Crystal; Symmetry; Case; Theory; Result; experiment
Ag3Sb (silver antimonide); P-3m1, no. 164; -; DFT-PBEsol; "mass per unit volume 9.673 g cm⁻³; average nearest-neighbour interatomic distance 2.873 Å; unit-cell edge length a 3.085 Å; length of lattice vector c 9.276 Å; ⟨d⟩ from the Sb site to its 12 NNs 3.057 Å"; Ag3Sb (dyscrasite): density 9.74 g/cm³ (given as specific gravity)
SrMg2N2 (strontium magnesium nitride); P-3m1, no. 164; -; DFT-PBEsol; calculated bandgap energy 1.84 eV; -
intermetallic NbRu2Al; P4/mmm, no. 123; -; DFT-PBE; "mean density of states in a window of roughly ±0.2 eV centred on E_F 0.301 states/eV per atom; mean Fermi speed 4.587 10⁵ m/s"; -
α-cristobalite germanium dioxide; -; -; DFT-PBEsol; bulk modulus K 20 GPa; GeO2 (argutite, P42/mnm): bulk modulus 258 GPa (isothermal)
KInSe2; I4/mcm; -; PET-OMAD-S (machine-learned potential); formation energy per atom -0.89 eV atom⁻¹; -
Si4GeC3; P-43m, no. 215; -; PET-OMAD-S (machine-learned potential); "isotropic aggregate V_P 9.073 km s⁻¹; speed of sound (shear waves, polycrystal) 5.378 km s⁻¹; elastic Debye temperature θ_D 761.1 K"; -
4H-silver; P6_3/mmc, no. 194; (0001)-plane biaxial strain: -4.5%; DFT-PBEsol; "ρ_ph(300 K) in the ab plane 1.516 micro-ohm cm; phonon-limited electrical resistivity ρ_c at 300 K 1.857 micro-ohm cm; electron-phonon coupling parameter 0.122; electron mean free path at 300 K 52.77 nm"; "unstrained Ag (Fm-3m): electron–phonon coupling constant 0.13 (recommended thermodynamic lambda); unstrained Ag (cubic, Fm-3m): resistivity 1.59 μΩ cm (293 K); unstrained Ag (fcc, Fm-3m): resistivity 1.62 μΩ cm (293 K)"
AlBNSb; R3m, no. 160; -; DFT-PBEsol; formation energy per atom -0.23 eV atom⁻¹; -